First-principles data

Calculations on TaAlSr4O8 (space group Cmmm, #65) (temp. 300 K) with r2SCAN meta-GGA yield a frequency ω at which the normalized cumulative κ_L of 100 nm grains reaches 50% of 90 1/cm and a frequency ω at which the normalized cumulative κ_L of 100 nm grains reaches 90% of 377 1/cm.

With r²SCAN and r²SCAN+rVV10, we obtain for ScCuSrTeSe2 (space group Cmcm, #63) an electronic part of the relative permittivity (ε_el) of 8.20, an ionic permittivity of 11.0, a real part of the refractive index of 2.86, a birefringence magnitude of 0.486, a normal-incidence reflectivity from ε_∞ of 0.233 and an electronic part of the polarisability (α_el) of 24.9 Å³ per formula unit.

Calculations on CrON (space group C2/m, #12) (temp. 300 K) with r2SCAN meta-GGA yield a lattice thermal conductivity κ_L of 36 W/m-K, an isotope-pure lattice thermal conductivity (LTC) of 37 W/m-K, a lattice thermal conductivity of a polycrystal with 100 nm grains of 21 W/m-K, a lattice thermal diffusivity of 11 mm²/s, a heat capacity at constant volume (C_v) of 3.24 MJ/(m³ K) and a mode-heat-capacity-weighted average anharmonic linewidth as a percentage of frequency of 0.68.

With r²SCAN+U, we obtain for VCrF6 (space group R-3, #148) (temp. 600 K) a frequency ω at which the normalized cumulative κ_L of 100 nm grains reaches 50% of 98 1/cm and a frequency ω at which the normalized cumulative κ_L of 100 nm grains reaches 90% of 355 1/cm.